Computed values

Sc2Rh3Sn2 in Cm / mBEEF / density of electronic states g(E) within roughly 0.4 eV on either side of the Fermi level: 0.401 states/eV per atom
Fe5Co2Pd2Ni in P4/mmm, Cr substituting for Fe (next to 4 Co, 4 Fe and 4 Pd), 20% Cr / AM05 / density of electronic states g(E) within roughly 0.4 eV on either side of the Fermi level: 1.032 states/eV per atom / electron spin polarization in an energy window around EF: -32.71 % / net spin magnetic moment per cell: 14.19 μ_B / maximum atom-resolved spin moment: 2.729 μ_B
Si₅C in Cmc2₁, neutral C monovacancy (V(C)), 60-atom cell / PBEsol / density of electronic states g(E) within roughly 0.4 eV on either side of the Fermi level: 0.107 states/eV per atom
MoSi7C8 in I-4m2, neutral C-on-Si antisite (site 2 of 2), 32-atom cell / LDA / density of electronic states g(E) within roughly 0.4 eV on either side of the Fermi level: 0.269 states/eV per atom / net spin magnetic moment per cell: 0.001 μ_B / maximum atom-resolved spin moment: 0.006 μ_B